Simulation summary

According to DFT-PBEsol, Ni substituting for Cr in Ta3Nb2CrC6 [P3m1] (1 in 4) has a density of states within about 0.4 eV of the Fermi energy of 0.424 states/eV per atom, a DOS spin polarization near EF of 2.31 % and a highest spin moment of any atom of 1.397 μB.

According to HSE12s, a neutral vacant tin site (next to 1 Ge and 3 Sn) in Ge6SiSn5 [P1, triclinic] (24-atom supercell) has a density of states within about 0.4 eV of the Fermi energy of 0.216 states/eV per atom.

According to DFT-PBEsol, AuPd8Sn6 [R-3, rhombohedral] has a density of states within about 0.4 eV of the Fermi energy of 0.383 states/eV per atom.

According to DFT (r2SCAN), CuGa3Hf3 [C2/m, monoclinic] has a density of states within about 0.4 eV of the Fermi energy of 0.525 states/eV per atom.

According to HISS, lead replacing indium (site 3 of 3) in Ag3Ba2GaIn4 [C222, orthorhombic] (1 out of 12) has a density of states within about 0.4 eV of the Fermi energy of 0.449 states/eV per atom.

At the DFT (r2SCAN) level, iron replacing copper in Cu2Pt9W [P4/mmm, tetragonal] (1 out of 8) shows a density of states within about 0.4 eV of the Fermi energy of 0.822 states/eV per atom, a DOS spin polarization near EF of -0.19 % and a highest spin moment of any atom of 3.609 μB.

According to r²SCAN+D4, a neutral S vacancy (next to 3 Al and 1 Zn) in ZnAl5S8 [I-4m2] (28-atom cell) has a density of states within about 0.4 eV of the Fermi energy of 0.159 states/eV per atom.

At the DFT (r2SCAN) level, niobium replacing titanium (next to 8 Ti and 4 Zn) in AuTi4Zn [P4/mmm, tetragonal] (1 out of 16) shows a density of states within about 0.4 eV of the Fermi energy of 0.722 states/eV per atom.

At the hybrid DFT (HSE06) level, nitrogen replacing oxygen in Li8NbO6 [R-3, rhombohedral] (x_N = 8.33%) (remark: doubtful: the cells may differ in a second way, such as a distortion that only some of them made, so their differences needn't come from the stated change) shows a density of states within about 0.4 eV of the Fermi energy of 0.090 states/eV per atom.

According to hybrid DFT (HSE06), a neutral Ta-on-Ir antisite in Ta4IrC2 [Cmcm] (42-atom cell) has a density of states within about 0.4 eV of the Fermi energy of 0.367 states/eV per atom.

At the DFT-PBEsol level, sulfur replacing phosphorus in PPt5Ti [P4/mmm, tetragonal] (1 out of 4) shows a density of states within about 0.4 eV of the Fermi energy of 0.639 states/eV per atom.

According to DFT (r2SCAN), neutral interstitial oxygen in Sb5Sc6Se [C2/m, monoclinic] (36-atom supercell) has a density of states within about 0.4 eV of the Fermi energy of 0.201 states/eV per atom.

According to DFT-PBEsol, indium replacing silver (site 1 of 3) in ordered BaAg2Ga1.5Al0.5 [C222, orthorhombic] (1 out of 12) has a density of states within about 0.4 eV of the Fermi energy of 0.558 states/eV per atom.

At the HSE12 level, indium replacing antimony in As2SbSn4 [I-42m, tetragonal] (1 out of 5) shows a density of states within about 0.4 eV of the Fermi energy of 0.205 states/eV per atom.

At the AM05 level, hafnium replacing zirconium in Ag2Au2Mg2ScZr [P-4m2, tetragonal] (1 out of 4) shows a density of states within about 0.4 eV of the Fermi energy of 0.549 states/eV per atom.

According to hybrid DFT (HSE06), zirconium replacing hafnium in rock-salt hafnium nitride [Fm-3m, cubic] (1 out of 27) has a density of states within about 0.4 eV of the Fermi energy of 0.247 states/eV per atom.